Simulation summary

1. one calcium atom on an unsupported 1H-MoS₂ monolayer with two neighbouring columns of sulfur removed: HSE06+rVV10 on r²SCAN+rVV10 geometries (remark: the same calculation in r2SCAN+rVV10 missed its lab check) transition-state energy relative to the isolated atom, for passage through the sheet -0.89 eV, energy at the through-sheet saddle point with respect to an adatom on the defect-free sheet 0.66 eV
2. a-In–Ga–Zn–O with cation ratio In:Ga:Zn = 1:1:2, Ga atom (bonded to 4 O; 3.68 Å from the defect) at interstitial H (charge -1; as a hydroxyl; nearest metals Zn at 2.3 Å, Zn at 2.4 Å, In at 2.5 Å, Zn at 2.8 Å and Zn at 3.1 Å): HSE06 on r²SCAN geometries (remark: such values missed their lab check; a learned potential made the glass; metals trap two of the electrons, and in HSE06 such forms are almost never as stable as charge +1) ⁷¹Ga quadrupole coupling C_Q (eQV_zz/h) 19.2 MHz
3. gaseous ScF, name: scandium monofluoride: ωB97M-V//ωB97X-D3(BJ) (remark: not checked against measurements; spin-contaminated) vertical electron affinity 0.72 eV, adiabatic electron affinity (EA_a) 0.81 eV, VDE (anion) 0.92 eV
4. Ni_Ti defect 4.7 Å beneath the Si-terminated (111) surface of C54-TiSi₂, lattice constants ordered a < b < c: RPBE on rescaled rev-vdW-DF2 geometries (remark: the same calculation in rev-vdW-DF2 missed its lab check on pure metals; the clean surface is partly reconstructed) energy change on replacing one Ti with Ni (solid Ti and ferromagnetic solid Ni reservoirs) 1.91 eV
5. the reaction Ru(CH2CHCHCH2)* → Ru* + CH2CHCHCH2* on Ru(10-11): rev-vdW-DF2 (remark: this method missed its lab check) barrier height from the adsorbed reactant to the transition state 0.32 eV
6. amorphous InGaZnO₄ quenched at 3 K/ps, O atom (bonded to 2 In and 1 Ga at 1.91 to 2.18 Å), quenched structure 7, no defects: LAK on r²SCAN geometries (remark: such values missed their lab check; a learned potential made the glass; the sign means little, as η is near 1) ¹⁷O quadrupole coupling C_Q (eQV_zz/h) -3.75 MHz
7. a-In–Ga–Zn–O with cation ratio In:Ga:Zn = 2:1:2, O atom (neighbours Ga at 1.87 Å (which has 5 O), Zn at 1.92 Å (4 O), Zn at 1.98 Å (5 O); 3.32 Å from the defect) at an O vacancy (charge +1; the missing O was bonded to 1 In and 3 Zn; nearest metals In at 2.2 Å, Zn at 2.2 Å, Zn at 2.3 Å, Zn at 2.5 Å and Zn at 3.7 Å): DFT (r2SCAN) (remark: not checked against measurements; a learned potential made the glass; it may ionize in a larger cell; this form is never the stable one in HSE06) ¹⁷O isotropic hyperfine coupling constant -44.9 MHz, ¹⁷O hyperfine principal value (smallest in magnitude) -39.4 MHz, intermediate-magnitude principal value of the ¹⁷O hyperfine tensor -39.5 MHz, largest-magnitude ¹⁷O A-tensor principal component -55.8 MHz
8. the reaction CHCHCH* → CHCHC* + H* on Ni-terminated δ-Ni2Si(100) (axes b < a < c): RPBE//rev-vdW-DF2 (remark: not checked against measurements) Δ_rE for separately adsorbed species 0.30 eV